| Compound | Space group | System | Method | d(N–As) at the defect (64-atom host supercell, 1 k-point) [Å] |
|---|---|---|---|---|
| zinc-blende GaAs | F-43m | interstitial N, charge 0, C2v symmetry | PBEsol at r2SCAN's lattice | 1.808 |